- Fe4NiIr7 (space group P-3m1): r²SCAN with spin–orbit coupling orbital moments (spins along a, Ni) 0.025 μB
- tetragonal Sr3GeO5 (space group #130), germanium self-interstitial: r²SCAN with HSE06 band edges (remark: further charges may be stable) classical barrier to nonradiative capture (hole capture at charge 0) 0.27 eV
- orthorhombic CsS(010)/cubic Si(111): r²SCAN+rVV10 work of separation 0.71 J/m², interface dipole -2.06 eV
- triclinic KIrHF6 (space group #1): r²SCAN sizes of spin moments (with spin-orbit coupling, Ir) 0.37 μB, net spin moment (with spin-orbit coupling) 0.76 μB per formula unit
- trigonal BiPO4(10-10)/zircon-type YVO4(100): r²SCAN+rVV10 work of separation 1.32 J/m², interface dipole 0.69 eV
- Sc2Co17 (space group R-3m): r²SCAN with spin–orbit coupling orbital moments (spins along c, Sc) -0.026 μB, orbital moments (spins along a, Sc) -0.025 μB
- rhombohedral AlCoLa2O6 (space group #148), p-type transport: HSE06 with spin–orbit coupling Seebeck coefficient at 600 K (doping 1e+18 per cm³) 864 μV/K, Seebeck coefficient at 600 K (doping 1e+19 per cm³) 665 μV/K, Seebeck coefficient at 600 K (doping 1e+20 per cm³) 467 μV/K, Seebeck coefficient at 600 K (doping 1e+21 per cm³) 270 μV/K
- tetragonal Al2AuNi (space group #123), 197Au Mössbauer spectrum: r²SCAN quadrupole splitting (Au) -0.04 mm/s, field gradient Vzz (Au) -0.38 ×10²¹ V/m², field gradient's asymmetry (Au) 0.00
- triclinic AgS2O7 (space group #2): r²SCAN rms displacement along one axis at 298 K (Ag) 0.122 Å, rms displacement along one axis at 298 K (S) 0.125 Å, rms displacement along one axis at 298 K (O) 0.155 Å
- covellite CuS (space group #194): HSE06 net magnetic moment 0.00 μB per atom
- Cd4ZnTe5 (space group R3m): r²SCAN with spin–orbit coupling (remark: The undoped crystal's own electrons and holes change the coefficient by 10 μV/K or more up to 10¹⁸ per cm³ at 900 K, and the second set's often at heavier doping and lower temperature too. Those values hang on the gap, and on giving electrons and holes the same relaxation time. r2SCAN usually makes a gap too narrow. HSE06 gives these bands a gap of 1.28 eV) undoped Seebeck coefficient (c, 600 K) -640 μV/K, undoped Seebeck coefficient (c, 900 K) -391 μV/K
- cubic Sn12EuNa10 (space group #217): r²SCAN+U Curie Weiss temperature -2.1 K
- trigonal CaSr2 (space group #164): r²SCAN magnetisation 0.002 T, spin polarisation at Fermi level 9 %
- a-Ti0.7Ta0.3O1.56N0.39 gate dielectric on GaN: r²SCAN (remark: a learned potential made the glass) insulator density 4.847 g/cm³, insulator's optical permittivity 5.199
- diamond (C), substitutional boron impurity, in the growth that favours it most: r²SCAN with HSE06 band edges formation energy with Fermi level in mid gap -0.37 eV
- tetragonal HgPt5P (space group #123): r²SCAN field gradient Vzz (Hg) 5.56 ×10²¹ V/m², field gradient's asymmetry (Hg) 0.00, quadrupole coupling size (Hg) 52.1 MHz, highest NQR line (Hg) 26.0 MHz
- Hf2Ir5Ge (space group Pbam): r²SCAN field gradient Vzz (Hf) -7.17 ×10²¹ V/m², quadrupole coupling size (Hf) 584 MHz, highest NQR line (Hf) 125 MHz
- Ca2PtCu2 (space group Immm): r²SCAN field gradient Vzz (Pt) -25.1 ×10²¹ V/m², field gradient's asymmetry (Pt) 0.29
- Ba2.25Sr0.75GeO (space group Pnma), random alloy: HSE06 calculated band gap with spin-orbit coupling 0.56 eV, calculated gap bowing 0.24 eV
- Sr2Cu2ZnO2S2 (space group I4/mmm): r²SCAN with spin–orbit coupling undoped conductivity over relaxation time (a, 600 K) 2.3e-05 ×10¹⁸ per Ω m s, undoped conductivity over relaxation time (c, 600 K) 1.6e-05 ×10¹⁸ per Ω m s
- rhombohedral GeSb2Te4(0001) grown on cubic Si(111): r²SCAN+rVV10 with HSE06 band edges (remark: this method missed its lab check) conduction offset (film less substrate) -0.40 eV
- elpasolite ScNaK2F6, electron carriers: HSE06 with spin–orbit coupling Seebeck coefficient at 900 K (doping 1e+18 per cm³) -574 μV/K, Seebeck coefficient at 900 K (doping 1e+19 per cm³) -378 μV/K, Seebeck coefficient at 900 K (doping 1e+20 per cm³) -194 μV/K, Seebeck coefficient at 900 K (doping 1e+21 per cm³) -77 μV/K
- Ti7As2S2 (space group Imm2): r²SCAN universal anisotropy index 0.34
- BaZn3Sn4O12 (space group Im-3), Sn vacancy, in the growth that favours it most: r²SCAN with HSE06 band edges formation energy with Fermi level in mid gap 6.37 eV
- monoclinic Ir2La2Ca3 (space group #12): r²SCAN field gradient's asymmetry (La) 0.23, field gradient Vzz (Ir) -21.6 ×10²¹ V/m², field gradient's asymmetry (Ir) 0.40
- HfTaIr2 (space group P4/mmm), 193Ir Mössbauer spectrum: r²SCAN quadrupole splitting (Ir) -0.81 mm/s, field gradient Vzz (Ir) -5.23 ×10²¹ V/m², field gradient's asymmetry (Ir) 0.00
- monoclinic UNd2Ca3N6 (space group #12): r²SCAN (remark: 4f levels left out) formation energy with spin-orbit coupling -1.550 eV/atom
- tetragonal AuCuZr2 (space group #99): r²SCAN field gradient Vzz (Au) -13.3 ×10²¹ V/m², field gradient's asymmetry (Au) 0.00
- antifluorite Rh2P(110) on orthorhombic Bi2S3(100): r²SCAN+rVV10 with HSE06 band edges (remark: this method failed a lab check: a barrier's change between two metals on one substrate) electron barrier -0.07 eV
- LaAuGe2 (space group Cmcm), 197Au Mössbauer spectrum: r²SCAN quadrupole splitting (Au) -0.47 mm/s, field gradient Vzz (Au) -4.13 ×10²¹ V/m², field gradient's asymmetry (Au) 0.65
- orthorhombic MnBaS3 (space group #62): r²SCAN Neel temperature 48 K, mean field temperature 181 K, Curie Weiss temperature -187 K, magnon bandwidth 34 meV
- cubic ordered Ba0.5Sr0.5TiO3 (space group #225), on the r2SCAN structure: G0W0 from r²SCAN calculated band gap 3.31 eV [measured: Ba0.5Sr0.5TiO3 (alloy, Pm-3m): optical gap 3.96 eV (film)]